| crystal | symmetry | case | theory | remark | result |
|---|---|---|---|---|---|
| ThBaSb2 | R-3m, No. 166 | - | HSE06 | - | theoretical smallest direct gap 0.730 eV |
| MoW4Nb(11-20) slab | P3m1, No. 156 | d_slab = 6.7 Å | r2SCAN | - | surface energy 3.37 J/m² |
| RhCo4Pt3 | C2/m | - | MACE-MPA-0 (machine-learned potential) | without LO-TO splitting | highest zone-center phonon 230 cm⁻¹ |
| CsRb3K2Bi2 | P3m1 | neutral K-on-Rb antisite (next to 4 Bi, 1 Cs, 3 K and 3 Rb), 32-atom cell | mBEEF | - | theoretical widest gap near the Fermi level 0.346 eV; theoretical gap between filled and empty levels 0.346 eV |
| SnSrS2 | Cm, No. 8 | - | PBEsol | - | formation energy -1.35 eV per atom |
| Cu2PtTi | P21/m, No. 11 | - | PET-OMat-S (machine-learned potential) | - | formation energy -0.45 eV per atom |
| ordered InSbSe0.5Te2.5 | Cm, No. 8 | neutral Te monovacancy (site 3 of 5), calculated in a cell of 30 atoms | r2SCAN+D3(BJ) | - | mean outward shift of the defect site's first shell of neighbours -0.086 Å; largest shift of a host atom 0.417 Å |
| ordered Cd0.5Hg0.5S0.25Se0.75(11-20) slab | P3m1, No. 156 | d_slab = 8.6 Å | HSE06 | - | theoretical band gap 1.99 eV |